DFT results

near-interfacial In DB backed by one O and two As in the Al2O3/InAs(001) heterostructure (In-terminated substrate), 0.7 Å into the InAs from interface 2, the lower cation-terminated (001) face of InAs against Al2O3, total charge +1, reaction: In-H + H in a bond of the channel → bare In + H2; DFT-HSE06 (remark: one path at one site in one model; not checked against measurements); reactant-state energy relative to the separated neutral dangling bond, H2 gas molecule and hole at the top of the InAs valence band: 0.18 eV; ETS relative to isolated DB⁰ + H2(g) + h⁺ at the InAs VBM: 0.86 eV; energy of the final configuration relative to an isolated uncharged dangling bond, H2 in vacuum and a hole at the valence-band maximum of InAs: -0.63 eV